Calculations on the reaction O-H* + Ru(EtCp)2 → O-Ru(EtCp)* + EtCpH (Ru(EtCp)2 = bis(ethylcyclopentadienyl)ruthenium) at a full inhibitor layer of acetylacetone (enol) (bound by Hacac + OH* → C5H7O2* + H2O; 3.3 per nm²) on amorphous HfO2 with 6.7 OH per nm² (1.19 nm² cell, gas at 10 Pa) with transition-state theory on r2SCAN+rVV10 (remark: not checked against measurements; a higher saddle may lie on the way; a surface atom is drawn up, over an unknown barrier; an unconfirmed saddle; crowded by its periodic images; one patch of a glass that a learned potential made; with estimated vibrations) yield a log10 of the net rate per site in s⁻¹, ignoring competing reactions (150 °C) of -46.2, a log10 of the net rate per site in s⁻¹, ignoring competing reactions (250 °C) of -37.7 and a log10 of the net rate per site in s⁻¹, ignoring competing reactions (350 °C) of -31.9.

With rev-vdW-DF2//PBE0-D3(BJ), we obtain for the gas-phase reaction BH2OCH(CH2N(CH3)2)(CH3) → CH3N(CH3)CH2CHCH2 + BH2OH (remark: not checked against measurements) a reaction enthalpy at 298 K of 110.5 kJ/mol.

With r2SCAN+rVV10, we obtain for a Fe interstitial defect (Fe_i) in h-boron nitride (remark: this charge state isn't settled) a distance from the Fe atom to its nearest neighbour, N (charge +2) of 2.23 Å and a distance from the Fe atom to its nearest neighbour, B (charge -1) of 2.01 Å.

With HISS + transition-state theory with r2SCAN prefactors, we obtain for interstitial hydrogen in amorphous gallium zinc oxide (Ga:Zn = 2:1) (mean over sites) (remark: a learned potential made the glass; not checked against measurements) a log10 of the lowest-barrier hop's rate per second (charge -1, from H on metal to a hydroxyl, at 100 °C) of -10.1, a log10 of the lowest-barrier hop's rate per second (charge -1, from H on metal to a hydroxyl, at 250 °C) of -3.4 and a log10 of the lowest-barrier hop's rate per second (charge -1, from H on metal to a hydroxyl, at 400 °C) of 0.3.

With r2SCAN ΔSCF on r2SCAN+rVV10 geometries, we obtain for an N atom (in C10H24N3W; bonded to C and W; one of 2 alike) of the adsorbed product of the step O-H* + W(NtBu)2(NMe2)2 → O-W(NtBu)2(NMe2)* + HNMe2 on α-cristobalite SiO2(101) with 4.9 single silanols per nm² (coverage 0.61 per nm²) (remark: its lab check passed, but had no case like this; the product may have lower forms) a core-level N 1s binding energy (from the vacuum level of the adsorbate-free surface, calibrated to one measured line) of 402.66 eV.

With HSE06 on r2SCAN geometries, we obtain for an O atom (bonded to 3 Ga at 1.84 to 2.00 Å) in non-crystalline Ga2O3 (defect-free, quenched sample 4) (remark: such values missed their lab check; a learned potential made the glass) a quadrupole coupling C_Q of ¹⁷O of 5.65 MHz.

Calculations on an O atom (neighbours Zn at 1.91 Å (which has 4 O), In at 2.11 Å (5 O), In at 2.15 Å (3 O); 3.48 Å from the defect) at an O vacancy holding one H (charge -1; as H on metal; the missing O was bonded to 2 In and 1 Ga; nearest metals Zn at 1.7 Å, In at 2.0 Å, In at 2.5 Å, Zn at 3.0 Å and Ga at 3.5 Å) in melt-quenched amorphous InGaZnO4 (quench rate 270 K/ps) with HSE06 on r2SCAN geometries (remark: such values missed their lab check; a learned potential made the glass; it may ionize in a larger cell; metals trap two of the electrons, and in HSE06 such forms are almost never as stable as charge +1) yield a quadrupole coupling C_Q of ¹⁷O of 5.39 MHz and a field-gradient asymmetry η of 0.44.

With PBEsol ΔSCF on r2SCAN+rVV10 geometries, we obtain for a C atom (in C12H31N4W; bonded to 3 H and C; one of 6 alike) of reacted W(NtBu)2(NMe2)2 (turned into C12H31N4W (with H from the slab, on O)) on amorphous Al2O3 with 7.2 OH groups/nm² (coverage 0.45 per nm²) (remark: not checked against measurements; one small patch, and a learned potential made the glass; the surface is metastable, as it has a lower form; other products may be lower) a core-level C 1s binding-energy shift (relative to C bonded to 3 H and C in gaseous W(NtBu)2(NMe2)2) of 0.33 eV.

Calculations on wz-Ga0.75Sc0.25N with a cation-site La concentration of 12.5% (stress-free, one quasi-random Ga30Sc12La6N48 cell, single domain) with PBEsol (remark: not checked against measurements) yield a piezoelectric constant e33 of 1.96 C/m², a piezoelectric constant e31 of -0.60 C/m², a piezoelectric constant e15 of -0.37 C/m² and a piezoelectric constant e31,f of a clamped film of -1.67 C/m².

With HSE06 (partly with r2SCAN force constants) + T-matrix and Boltzmann transport, we obtain for an Al substitutional on In (Al_In) in zinc-blende indium(III) arsenide (neutral, 1e20 defects/cm³) (remark: the same calculation in r2SCAN missed its lab check) a mean phonon-defect scattering rate from the force-constant change alone (0.5 THz) of 0.0082 ns⁻¹, a mean phonon-defect scattering rate from the force-constant change alone (1 THz) of 0.26 ns⁻¹, a mean phonon-defect scattering rate from the force-constant change alone (1.5 THz) of 5.2 ns⁻¹ and a mean phonon-defect scattering rate from the force-constant change alone (2 THz) of 27 ns⁻¹.

With r2SCAN+rVV10, we obtain for one CO2 molecule in amorphous SiO2 containing one OH for every six silicon atoms (simulated as Si36O75H6) (at one cell's bottleneck, centred 2.14 Å from the nearest atom of the undisturbed glass, closest contact O to H 1.83 Å, at the transition state) (remark: the glass is a bond-switching model; a lower path may be missing) a harmonic wavenumber of the guest with the glass held still (7th highest mode) of 140 cm-1 and a harmonic wavenumber of the guest with the glass held still (8th highest mode) of 90 cm-1.

Calculations on the reaction Mo(PF2)2(PF3)2* → Mo(PF2)(PF3)2* + PF2* on Mo(110) with r2SCAN+rVV10//rev-vdW-DF2 (remark: this method puts whole depositions too far uphill) yield a reaction energy (each species adsorbed separately) of 0.20 eV.